Computed values

formula  symmetry  case  theory  remark  result  expt.
anticotunnite lithium oxide  -  at 12 GPa  hybrid DFT (HSE06)  -  distance from O to its farthest first-shell neighbor 2.022 angstrom; relative change in volume ΔV/V0 -10.62 %  -
Ge7S5Se2  R-3m, #166  at 4 GPa  DFT (PBEsol)  -  calculated band-gap energy 0.00 eV  -
Nb2La5O12  C2/m, #12  -  optPBE-vdW  -  calculated band-gap energy 0.00 eV  -
Nb7Ta2  C2/m, #12  at 2 GPa  DFT (r2SCAN)  -  electronic DOS in a window of about ±0.2 eV centered on the Fermi energy 1.362 states/eV per atom  -
rock-salt niobium carbide  -  -  DFT (r2SCAN)  without LO-TO splitting  highest-frequency Γ mode without LO–TO splitting 511 cm⁻¹  zone-centre TO phonon 17 THz (zone-centre optical mode, TO and LO not distinguished)
Zr3LiO6  Cm, #8  -  DFT (PBEsol)  -  volume per atom 12.4 Å³ per atom  -
zeta′-SnAu5  -  -  PBEsol+D3  -  calculated band-gap energy 0.00 eV  band gap 0 eV (a metal, no gap)
Co2WMnTi8  C2/m, #12  -  DFT (r2SCAN)  -  electronic DOS in a window of about ±0.4 eV centered on the Fermi energy 1.202 states/eV per atom  -
Hf2ZrNbS8  P3m1  +0.8% uniaxial strain along [1-100]  vdW-DF2  -  electronic DOS in a window of about ±0.4 eV centered on the Fermi energy 0.238 states/eV per atom  -
wurtzite germanium carbide  -  -0.75% biaxial strain in the (0001) plane  DFT (PBEsol)  -  volume per atom 11.7 Å³ per atom  -
LaCuGe  P-6m2  +0.75% biaxial strain in the (0001) plane  hybrid DFT (HSE06)  without LO-TO splitting  highest-frequency Γ mode without LO–TO splitting 202 cm⁻¹  -
A-type yttrium oxide  P-3m1, #164  -2.4% uniaxial strain along [1-100]  hybrid DFT (HSE06)  -  calculated band-gap energy 5.79 eV  unstrained Y2O3 (Ia-3): band gap 5.6 eV (approximate)